Computed values

Compound & Space group & Theory & Density of states within about 0.2 eV of the Fermi level [states/eV per atom] \\
\hline
ZrTa5Si4 & P4/m & optPBE-vdW & 0.526 \\